First-principles data

Crystal, Symmetry, Method, Result
Mn₃Co₂Ni, "P4/mmm, no. 123", PBE, ρ 7.914 g/cc; avg. NN distance rNN 2.488 angstrom; cell length a 2.883 angstrom; c lattice constant 8.617 angstrom; average first-shell bond length around the Mn site 2.568 angstrom
Nd₃Cr₁₁B₄, "Cmmm, no. 65", PBE, cell length a 5.331 angstrom; unit-cell parameter b 9.040 angstrom; c lattice constant 10.18 angstrom